First-principles data

Formula & Symmetry & System & Method & Remark & DOS within ~0.2 eV of EF [states/eV per atom] \\
\hline
Hf5Os4Co & P4/mmm, tetragonal & +3% biaxial strain in the (001) plane & HSEsol & doubtful & 0.207 \\